{"formula": "PbPtWO6", "sg": "P312", "xc": "mBJ", "remark": "doubtful", "mh* (harmonic average over directions) [m_e]": 2.056}
{"formula": "Ga6AlAsSb6", "sg": "Imm2", "xc": "HSE06", "computed VBM–CBM gap [eV]": 1.0}
{"formula": "BaVN3", "sg": "Cmcm", "xc": "r2SCAN", "a [Å]": 4.229, "cell parameter along the b axis [Å]": 12.79, "c [Å]": 5.774, "density [g/cm^3]": 4.900, "average nearest-neighbour interatomic distance [Å]": 1.827, "average bond length from V to its 4 closest atoms [Å]": 1.814}
{"formula": "Sc2NiAs", "sg": "Amm2", "case": "-1% biaxial strain in the (001) plane", "xc": "r2SCAN+rVV10", "electronic DOS in a window of about ±0.2 eV centered on the Fermi energy [states/eV per atom]": 0.527, "Fermi velocity averaged over the Fermi surface [10⁵ m/s]": 3.085}